First-principles data

compound; space group; case; functional; surface energy γ [J/m^2]
PtSbS; P213; (100) surface; r2SCAN+rVV10; 0.58